With PBEsol ΔSCF on r²SCAN geometries, we obtain for Sn on Hf's site next to interstitial N in monoclinic HfO2 (space group P21/c) (charge +3, atom: Sn with 6 O at 1.96 to 2.34 Å and 1 N at 2.29 Å, part of the defect) (remark: such values missed their lab check, which had only other elements) a Sn 3d XPS chemical shift vs. Sn on the Hf site (q = 0) of 0.65 eV.
Calculations on an ordered monolayer of the thiol C8H18S (R-SH → RS* + H*, R = octyl, H* on a surface anion) on uncoated AlN(10-10) substrate (Γ = 2.59 molecules nm⁻², 2/cell) with BEEF-vdW on rev-vdW-DF2 geometries (remark: not checked against measurements) yield an energy change per molecule on reaction of the gas with the uncoated surface (negative if energy is released) of -3.27 eV.
With HSE06 hybrid DFT, we obtain for the Va_{N}-Si_{N} complex in β-trisilicon tetranitride (space group P6₃/m) (charge -3, spin 1/2, on the N site with 3 Si at a mean 1.74 Å and the N site with 3 Si at a mean 1.74 Å, about C1 symmetry, nucleus: Si with 3 N at 1.75 to 1.80 Å and 1 Si at 2.18 Å, 5.21 Å from the atom with the most spin) (remark: the isotropic part lacks core polarization) a ²⁹Si HFC Axx (principal value of smallest magnitude) of -44.5 MHz, a ²⁹Si A-tensor principal component of second-largest magnitude of -46.7 MHz and a ²⁹Si principal hyperfine coupling constant of largest magnitude of -54.3 MHz.
Calculations on the ligand transfer F* + SiHCl(CH3)2 → Cl* + SiHF(CH3)2, which hands Cl to a top Zr atom (originally bonded to 5 F and 3 O) on fluorinated monoclinic ZrO2(-111), with 18.0 F per nm² (1.33 nm² cell) with transition-state theory on r²SCAN+rVV10 (remark: this method missed its lab check on barriers; a lower path may exist; the starting site has a lower form; the surface is metastable, as it has a lower form) yield a log10 of the rate in s⁻¹ at which a free site reacts over the barrier with the gas at 1 Torr, 150 °C of -11.9, a log10 of the rate in s⁻¹ at which a free site reacts over the barrier with the gas at 1 Torr, 250 °C of -9.6, a log10 of the rate in s⁻¹ at which a free site reacts over the barrier with the gas at 1 Torr, 350 °C of -8.0, a common logarithm of the elementary-step rate constant in s⁻¹ at 150 °C, referenced to the adsorbed state of -6.8, a common logarithm of the elementary-step rate constant in s⁻¹ at 250 °C, referenced to the adsorbed state of -3.1 and a common logarithm of the elementary-step rate constant in s⁻¹ at 350 °C, referenced to the adsorbed state of -0.6.
Calculations on the gas-phase dissociation Re(NMe2) → Re + NMe2 with CCSD(T)//ωB97X-D3(BJ) (remark: not checked against measurements) yield a bond cleavage energy at 0 K of 2.12 eV.
Calculations on the gas-phase reaction Ru(iPr-fmd)2 → Ru(iPr-fmd) + iPr-fmd (iPr-fmd: N,N'-diisopropylformamidinato) with ωB97M-V//PBE0-D3(BJ) (remark: not checked against measurements; a ground state's spin is unsure) yield a bond dissociation enthalpy (BDE) at 298 K of 427.4 kJ/mol, a ΔG (298 K, 1 bar) of 355 kJ/mol, a ΔG (500 K, 1 bar) of 305 kJ/mol and a ΔG (700 K, 1 bar) of 257 kJ/mol.
Calculations on gaseous Ga(OMe) (name: methoxogallium) with binary-encounter-Bethe (BEB) theory on Hartree-Fock orbitals with an ωB97M-V threshold (remark: not checked against measurements) yield a total ionization cross section at an incident electron energy of 10 eV of 0.103 Å², a total ionization cross section at an incident electron energy of 12 eV of 0.504 Å², a total ionization cross section at an incident electron energy of 15 eV of 1.39 Å², a total ionization cross section at an incident electron energy of 20 eV of 2.91 Å², a total ionization cross section at an incident electron energy of 30 eV of 5.09 Å² and a total ionization cross section at an incident electron energy of 50 eV of 6.99 Å².
Calculations on a Ga atom (bonded to 4 O at 1.83 to 1.87 Å) in low-density non-crystalline InGaZnO₄ (mass density 5.53 g/cm³) (quenched structure 1, no defects) with r2SCAN meta-GGA (remark: such values missed their lab check; a learned potential made the glass) yield a C_Q(⁷¹Ga) of -12.6 MHz and an EFG asymmetry parameter η of 0.37.
Calculations on the removal of one surface atom as Ru(g) on initially bare RuAl(110), after adsorbing 16.0 S per nm² (1.00 nm² cell) with r²SCAN+rVV10 (remark: not checked against measurements; a rebuilt layer, which a real surface needn't reach; an upper bound; r2SCAN+rVV10's magnetism here may be an artefact) yield a ΔE_removal at the most favorable site found, with any ligands drawn from the surface of 7.49 eV.
With PBEsol ΔSCF on r²SCAN+rVV10 geometries, we obtain for a C atom (bonded to H, C and N; 1.0 Å above the adsorbate-free surface's top heavy atom) of intact adsorbed imidazole on amorphous Al2O3 with 7.2 OH per nm² (coverage 0.90 per nm²) (remark: not checked against measurements; one small patch, and a learned potential made the glass; the surface is metastable, as it has a lower form) a core-level C 1s binding-energy shift (relative to C bonded to H, C and N in gaseous imidazole, 1.37 and 1.37 Å from its heavy neighbours) of 0.53 eV.
With HSE06 hybrid DFT, we obtain for wurtzite AlN co-doped with Be (16.7% of cation sites) and Zr (16.7% of cation sites) (stress-free, Al₃₂Be₈Zr₈N₄₈ SQS supercell, one configuration) (remark: not checked against measurements) an a-axis lattice parameter of 3.175 angstrom and a lattice constant c of 4.894 angstrom.
With DD-PBE0, we obtain for fluorine interstitial (F_i) in amorphous Ga-Zn oxide with Ga:Zn = 1:2 (site of a threefold-coordinated fluoride anion at charge -1, F–Zn distances of 1.98, 2.09 and 2.13 Å, Fermi energy at the conduction band edge, with respect to ½F₂) (remark: a learned potential made the glass; not checked against measurements; one site in one model; includes a lasting rearrangement of the glass) an energy of formation for charge state -1 of -4.16 eV.
Calculations on the reaction BuPO3H2 → O2P(OH)Bu* + H* (by O-H scission; BuPO3H2 = butylphosphonic acid) on bare W(110) surface (1.13 nm² supercell) with r²SCAN+rVV10 (remark: not checked against measurements) yield a reaction energy from the separated reactants to the adsorbed products, with the surface annealed of -3.89 eV.
With binary-encounter-Bethe (BEB) theory on Hartree-Fock orbitals with an ωB97M-V threshold, we obtain for gaseous IrO(OH)2 (name: dihydroxooxoiridium) (remark: not checked against measurements; Hartree-Fock's electronic state may differ from DFT's) a total ionization cross section at an incident electron energy of 10 eV of 0.0183 Å², a total ionization cross section at an incident electron energy of 12 eV of 0.155 Å², a total ionization cross section at an incident electron energy of 15 eV of 0.761 Å², a total ionization cross section at an incident electron energy of 20 eV of 2.38 Å², a total ionization cross section at an incident electron energy of 30 eV of 5.35 Å² and a total ionization cross section at an incident electron energy of 50 eV of 8.15 Å².
With r²SCAN+rVV10, we obtain for the reaction Si-O + H2O → Si-OH + H-O of one molecule with one Si-O bond in glassy Na₂Si₂O₅ (at one 1.63 Å bond picked as typical, with the attacked Si bonded to 4 O, and the leaving O to 2 Si and 1 Na at angles of 117° and 122° to the bond, at the transition state) (remark: a learned potential made the glass; other bonds change too; the highest of 2 saddles; a higher saddle may lie on the way) a leaving-group distance d(Si–O_lg) at the attacked Si of 2.00 angstrom, a distance from the molecule-derived O to the attacked Si site of 1.73 angstrom, an internuclear distance r from the transferred H to the O of the attacking molecule of 2.38 angstrom and a r(leaving O···transferred H) of 0.99 angstrom.
Calculations on N_{P} in ZB indium monophosphide (dopant-favourable growth limit, (Δμ_N, Δμ_P) = (-1.03, -0.71) eV with respect to the elements) with r²SCAN+rVV10 with HSE06 band edges (remark: not checked against measurements) yield a defect formation energy of the 0 charge state for EF at the valence band edge of 1.63 eV, a defect formation energy of the -1 charge state for EF at the valence band edge of 3.38 eV, a defect formation energy of the -2 charge state for EF at the valence band edge of 5.41 eV and an E_form (EF at midgap) of 1.63 eV.